Computed values

At the r²SCAN level, La(SeH)2Cl (P21/m) shows a V/N of 21.6 Å³/atom. At the r²SCAN level, Hf2Fe2RhIrAl2 (P-4m2, tetragonal) shows a V/N of 14.4 Å³/atom. At the r²SCAN+rVV10 level, Rb2Hg3Sn2S8 (P21/c) shows a V/N of 29.3 Å³/atom. According to r²SCAN+rVV10, Ac6CdGe2S14 (P3, trigonal) has a V/N of 25.6 Å³/atom. At the r²SCAN level, Cu5Al2Si (Pbam, orthorhombic) shows a V/N of 12.3 Å³/atom. According to r²SCAN, Ba3Pd4Ge2 (C2/m) has a V/N of 25.1 Å³/atom. According to r²SCAN+rVV10, K2ThPuTe4 (P2/m, monoclinic) has a V/N of 36.7 Å³/atom. According to r²SCAN, Y2AuAl6Si4 (R-3m, rhombohedral) has a V/N of 19.6 Å³/atom. According to r²SCAN+rVV10, Ba3In2I8 (C2/m, monoclinic) has a V/N of 50.1 Å³/atom. At the r²SCAN+rVV10 level, ordered Cs1.5K0.5AuH3 (P-3m1, trigonal) shows a V/N of 23.6 Å³/atom. At the r²SCAN level, ScAg2Zn10 (Fmmm, orthorhombic) shows a V/N of 15.6 Å³/atom. According to r²SCAN+rVV10, Ba4BiBr3 (Cmmm) has a V/N of 38.5 Å³/atom. At the r²SCAN+U level, Co3OF5 (P-1, triclinic) shows a V/N of 11.3 Å³/atom. According to r²SCAN, Mg6In5Sb (P2/m) has a V/N of 23.0 Å³/atom. According to r²SCAN+rVV10, Na3Cr2SbTe6 (C2/m, monoclinic) has a V/N of 27.6 Å³/atom. According to r²SCAN, Ba2Pt6BAs (R-3m) has a V/N of 19.6 Å³/atom.